Computed values

Calculations on C6H4CsNO3 [#14] with r2SCAN+rVV10 yield an elastic stiffness constant C44 of 2.6 GPa, an elastic stiffness constant C55 of 5.9 GPa, an elastic stiffness constant C66 of 10.0 GPa, an elastic stiffness constant C15 of -3.2 GPa, an elastic stiffness constant C25 of -1.3 GPa and an elastic stiffness constant C35 of -0.5 GPa. With r²SCAN, we obtain for TlCuPO4 [#15] an elastic stiffness constant C44 of 9.3 GPa, an elastic stiffness constant C55 of 21.3 GPa, an elastic stiffness constant C66 of 27.6 GPa, an elastic stiffness constant C15 of 9.3 GPa, an elastic stiffness constant C25 of -4.6 GPa and an elastic stiffness constant C35 of -2.8 GPa. With r2SCAN+U, we obtain for Zn2NiTeO6 [#15] (remark: elastically unstable) an elastic stiffness constant C11 of 262 GPa, an elastic stiffness constant C12 of 90.9 GPa, an elastic stiffness constant C13 of 89.1 GPa, an elastic stiffness constant C22 of 266 GPa, an elastic stiffness constant C23 of 107 GPa and an elastic stiffness constant C33 of 248 GPa. Calculations on Mg2NbVO6 [R3] with r2SCAN+U yield an elastic stiffness constant C15 of 9.2 GPa. Calculations on ScNiIn2 [#63] with r²SCAN yield an elastic stiffness constant C44 of 60.3 GPa, an elastic stiffness constant C55 of 83.6 GPa and an elastic stiffness constant C66 of 37.9 GPa. With r²SCAN, we obtain for Cu2InS3 [Fdd2] an elastic stiffness constant C44 of 39.0 GPa, an elastic stiffness constant C55 of 38.2 GPa and an elastic stiffness constant C66 of 14.8 GPa. Calculations on Mn3FeS6 [#148] with r²SCAN yield an elastic stiffness constant C11 of 117 GPa, an elastic stiffness constant C12 of 32.1 GPa, an elastic stiffness constant C13 of 27.2 GPa, an elastic stiffness constant C33 of 94.8 GPa, an elastic stiffness constant C44 of 31.4 GPa and an elastic stiffness constant C14 of 2.6 GPa. With r2SCAN+rVV10, we obtain for TaPd2Te3 [P21/m] an elastic stiffness constant C11 of 44.1 GPa, an elastic stiffness constant C12 of 27.0 GPa, an elastic stiffness constant C13 of 26.8 GPa, an elastic stiffness constant C22 of 70.7 GPa, an elastic stiffness constant C23 of 34.3 GPa and an elastic stiffness constant C33 of 88.6 GPa. With r²SCAN, we obtain for La3NiGeS7 [P1] an elastic stiffness constant C45 of 0.1 GPa, an elastic stiffness constant C46 of 5.1 GPa and an elastic stiffness constant C56 of 0.3 GPa. With r²SCAN, we obtain for MgPtIn [P-62m] an elastic stiffness constant C11 of 157 GPa, an elastic stiffness constant C12 of 106 GPa, an elastic stiffness constant C13 of 87.2 GPa, an elastic stiffness constant C33 of 77.5 GPa and an elastic stiffness constant C44 of 47.2 GPa. With r2SCAN+rVV10, we obtain for Cr2SeS3 [#156] an elastic stiffness constant C11 of 147 GPa, an elastic stiffness constant C12 of 34.0 GPa, an elastic stiffness constant C13 of 12.6 GPa, an elastic stiffness constant C33 of 37.0 GPa, an elastic stiffness constant C44 of 9.0 GPa and an elastic stiffness constant C14 of -0.3 GPa. With r²SCAN, we obtain for Cu6AuSi [P-6m2] an elastic stiffness constant C11 of 235 GPa, an elastic stiffness constant C12 of 135 GPa, an elastic stiffness constant C13 of 115 GPa, an elastic stiffness constant C33 of 259 GPa and an elastic stiffness constant C44 of 39.6 GPa.